Computed values

With r²SCAN, we obtain for CaB2C2 (space group I4/mcm) a Raman shift of the strongest line of 898 1/cm, a percentage contribution of the strongest mode to the total integrated Raman intensity of 78, an absolute Raman scattering efficiency of the strongest line of 20000 ×10⁻⁹ per cm per sr, a sum of the scattering efficiencies of all Raman lines of 26000 ×10⁻⁹ per cm per sr and a ⟨ε∞⟩ of 12.24.
Calculations on LiGa(NH2)4 (space group P21) with r2SCAN+rVV10 and r2SCAN yield a Raman shift of the strongest line of 3444 1/cm, a percentage contribution of the strongest mode to the total integrated Raman intensity of 16, an absolute Raman scattering efficiency of the strongest line of 110 ×10⁻⁹ per cm per sr, a sum of the scattering efficiencies of all Raman lines of 670 ×10⁻⁹ per cm per sr and a ⟨ε∞⟩ of 2.68.
With r²SCAN, we obtain for Zn2VN3 (space group Cmc2_1) a Raman shift of the strongest line of 835 1/cm, a percentage contribution of the strongest mode to the total integrated Raman intensity of 46, an absolute Raman scattering efficiency of the strongest line of 2500 ×10⁻⁹ per cm per sr, a sum of the scattering efficiencies of all Raman lines of 5500 ×10⁻⁹ per cm per sr and a ⟨ε∞⟩ of 8.07.
Calculations on CaGeO3 perovskite (space group Pnma) with r²SCAN yield a Raman shift of the strongest line of 337 1/cm, a percentage contribution of the strongest mode to the total integrated Raman intensity of 29, an absolute Raman scattering efficiency of the strongest line of 24 ×10⁻⁹ per cm per sr, a sum of the scattering efficiencies of all Raman lines of 84 ×10⁻⁹ per cm per sr and a ⟨ε∞⟩ of 4.08.